First-principles data

| formula | case | functional | remark | E_B(O 1s) (adsorbate-free surface E_vac = 0, calibrated to one experimental line) [eV] | O 1s CLS relative to the substrate component [eV] |
|---|---|---|---|---|---|
| α-cristobalite SiO₂(101) slab with single (Q3) silanols at a coverage of 4.9 nm⁻² | surface O atom (bonded to H and Si, and to Hf of the adsorbate; level with the adsorbate-free surface's top heavy atom) beside the adsorbed product of the step O-HfBr3* + NH3 → O-HfBr2(NH2)* + HBr (earlier: HfBr4 binds at O-H and loses Br as HBr), surface concentration Γ = 0.61 nm⁻² | PBEsol ΔSCF on r²SCAN+rVV10 geometries | its lab check passed, but had no case like this; the product may have lower forms | 539.41 | 1.47 |